Calculated properties

Cl_i defect in amorphous In-Ga oxide, cation ratio In:Ga = 1:1, at a site where it rests at charge -1 as a chloride ion, with Cl bonded to Ga at 2.24 Å, In at 2.49 Å, Fermi level at the conduction band minimum, against ½Cl2; r2SCAN (remark: a learned potential made the glass; not checked against measurements; one site in one model); defect formation energy, q = -1: -0.50 eV
EtI adsorbed on hydroxylated monoclinic HfO2(-111), with 2.3 terminal OH and 2.3 bridging OH per nm², coverage 0.76 per nm², intact; r²SCAN+rVV10 (remark: not checked against measurements); ΔE_ads (negative means binding): -0.85 eV
Pt(MeCp)Me3 adsorbed on Ir(111), with a quarter layer of O in fcc hollows (2×2), coverage 0.98 per nm², intact; r²SCAN+rVV10; surface distortion energy: 0.13 eV; adsorbate distortion energy: 0.54 eV; ΔE_int of the deformed adsorbate and slab: -2.10 eV; change in nonlocal dispersion energy on adsorption: -0.77 eV
gas-phase reaction Li(tfac) → Li + tfac, tfac: trifluoroacetylacetonato; CCSD(T)//PBE0-D3(BJ) (remark: not checked against measurements); bond strength as the dissociation enthalpy at T = 298 K: 501.4 kJ mol⁻¹
amorphous phase of In-Ga-Zn-O with 1:3:2 cation stoichiometry, Ga atom (bonded to 4 O at 1.82 to 1.87 Å), defect-free, quenched sample 5; LAK on r²SCAN geometries (remark: such values missed their lab check; a learned potential made the glass); ⁷¹Ga C_Q: 14.6 MHz
[In(H2O)6]³⁺ in aqueous solution, octahedral, singlet; B3LYP-D4/C-PCM with 12 explicit outer waters; average In–OH₂ bond length: 2.201 Å; average number of solute–outer water hydrogen bonds with the solute as donor: 12; avg. no. of H-bonds accepted from outer H₂O: 2.5
orthorhombic nickel monosilicide (Pnma), Fe_Ni center; RPBE (remark: not checked against measurements); E_f − E_f,min for Fe sites, Ni-rich limit bounded by zero native defect formation energy: 0.00 eV; E_f − E_f,min for Fe sites, Si-rich limit bounded by zero native defect formation energy: 0.00 eV; ΔE_f relative to the most stable Fe site (midpoint chemical potentials): 0.00 eV
one adsorbed Ta atom on an W(110) substrate; r²SCAN+rVV10; nearest W neighbor distance in the transition-state geometry of the most favorable hop: 2.47 Å; height h at the TS of the most favorable hop, above the top atom of the clean surface: 1.96 Å; Bader charge at the transition state of the lowest-barrier hop: 0.33 e; magnitude of the Hirshfeld atomic spin population N↑ − N↓ of the adatom at the easiest hop's saddle point: 0.00 Bohr magnetons